We ran LAK with a full core hole on r2SCAN geometries on an O atom (of a hydroxyl; neighbours Ga at 1.91 Å (which has 5 O), Ga at 1.91 Å (6 O); H at 0.971 Å; 0.97 Å from the defect) at interstitial H (charge +1; as a hydroxyl; nearest metals Ga at 2.3 Å, Ga at 2.4 Å, Ga at 2.7 Å, Ga at 2.9 Å and Ga at 3.1 Å) in amorphous Ga-Zn oxide (Ga:Zn = 5:1) (1 eV broadening, energy scale calibrated to ZnO's measured peak) (remark: such values missed their lab check; a learned potential made the glass) and found that its O K-edge absorption threshold (taken at a cross-section of 0.25 Mb) is 534.32 eV, its normalized first moment of the O K-edge XAS spectrum over 528–548 eV is 539.80 eV, its O K-edge NEXAFS peak position (1st of 2) is 536.3 eV and its energy of the 2nd of 2 peaks in the O K-edge XANES is 540.8 eV.

We ran r2SCAN with a full core hole on an O atom (neighbours Zn at 1.97 Å (which has 5 O), Ga at 1.98 Å (5 O), In at 2.24 Å (5 O), In at 2.41 Å (5 O)) in amorphous In-Ga-Zn-O (In:Ga:Zn = 2:3:1) (defect-free, melt-quenched sample 4, broadened by 1 eV, energy scale aligned to the experimental peak of ZnO) (remark: such values missed their lab check; a learned potential made the glass) and found that its O K-edge absorption threshold (taken at a cross-section of 0.25 Mb) is 531.60 eV, its normalized first moment of the O K-edge XAS spectrum over 528–548 eV is 538.47 eV, its O K-edge NEXAFS peak position (1st of 4) is 533.2 eV, its energy of the 2nd of 4 peaks in the O K-edge XANES is 537.0 eV, its energy of the 3rd of 4 absorption maxima at the oxygen K edge is 538.8 eV and its photon energy of the 4th of 4 absorption maxima at the oxygen K edge is 544.7 eV.

We ran r2SCAN with a full core hole on an O atom (neighbours Ga at 1.84 Å (which has 4 O), Zn at 1.98 Å (4 O), Zn at 1.99 Å (4 O), In at 2.28 Å (6 O)) in low-density amorphous InGaZnO4 (5.53 g/cm³) (defect-free, melt-quenched sample 8, broadened by 1 eV, energy scale aligned to the experimental peak of ZnO) (remark: such values missed their lab check; a learned potential made the glass) and found that its O K-edge absorption threshold (taken at a cross-section of 0.25 Mb) is 532.40 eV, its normalized first moment of the O K-edge XAS spectrum over 528–548 eV is 538.59 eV, its O K-edge NEXAFS peak position (1st of 3) is 534.5 eV, its energy of the 2nd of 3 peaks in the O K-edge XANES is 538.3 eV and its energy of the 3rd of 3 absorption maxima at the oxygen K edge is 543.8 eV.